Calculated properties

Calculations on a (100)-oriented surface of Sc2Mo3Ge4 in Pnma, No. 62 (2 Sc termination above Ge) with r2SCAN yield a γ_surf of 1.85 J/m2.

With r2SCAN, we obtain for a (110)-oriented surface of BaCu9Ge4 in I4/mcm, No. 140 (a half-occupied layer of Ba termination above CuGe) a work function φ of 3.01 eV.

Calculations on the silicon-vacancy pair (Si_Hf–V_Hf) in polar orthorhombic HfO2 in Pca21, No. 29 with HSE06 (remark: Si_Hf–v_Hf(-4) may not be converged; v_Hf(-4) may not be converged; v_Hf can rearrange into a lower defect) yield an association energy (energy cost of separating the pair) for EF at midgap of 1.41 eV and an association energy (energy cost of separating the pair) for EF at the CBM of -0.73 eV.

With r2SCAN, we obtain for the (01-12) surface of Ba4TiRu3O12 in R-3m (ending in BaO2 over O, from the bulk band edges) an ionization potential (IP) of 3.89 eV.

Calculations on a (112)-oriented surface of SrCo2GeN in Cmcm, No. 63 (Co termination above Ge) with r2SCAN yield a γ_surf of 1.03 J/m2.

With r2SCAN+rVV10 with HSE06 band edges, we obtain for N on Te's site in Mg2CdZn2Te5 in I-4m2 (site 2c at 0 0.5 0.25, in the growth that favours it most) a formation energy (charge 0, Fermi level at VBM) of 2.16 eV and a formation energy (charge -1, Fermi level at VBM) of 2.28 eV.

With r2SCAN+rVV10, we obtain for InAsSe in Pnma, No. 62 an enthalpy of formation of -0.41 eV atom⁻¹.

With HSE06, we obtain for silicon on the aluminum site in Rb2NaAl6F21 in C2, No. 5 (site 4c at 0.19 0.22 0.31) (remark: By its imaginary polar vibration the perfect crystal would distort at 0 K, and these numbers are for the undistorted form) a (+/-) level relative to the valence band maximum of 7.95 eV and a (+/-) level's depth below the conduction band minimum of 1.61 eV.

Calculations on magnesium on the actinium site in AcBi3S6 in P21/m, No. 11 (in the growth that favours it most) with r2SCAN+rVV10 with HSE06 band edges yield a formation energy (charge +1, Fermi level at VBM) of 0.82 eV, a formation energy (charge 0, Fermi level at VBM) of 2.02 eV and a formation energy (charge -1, Fermi level at VBM) of 2.30 eV.

With r2SCAN, we obtain for the (100) surface of DyCrO4 in I41/amd (ending in O over DyCrO2) a work function φ of 5.18 eV.

With r2SCAN with HSE06 band edges, we obtain for O vacancy in Ca2VO4Cl in Pbcm (site 8e at 0.46 0.23 0.62) (remark: further charges may be stable) a photoluminescence linewidth at 300 K for recombination of a valence-band hole with the defect in charge state +1 of 0.70 eV.

Calculations on oxygen on the nitrogen site in orthorhombic ZnGeN2 in Pna21, No. 33 (site 4a at 0.1 0.14 0.39, in equilibrium with the phases into which the crystal would decompose) with r2SCAN with HSE06 band edges yield a defect formation energy at mid-gap of 0.18 eV.